First-principles data

When V5Pt in Cmmm is calculated with DFT (PBEsol), the Debye temperature ΘD from the average sound velocity is 414.2 K.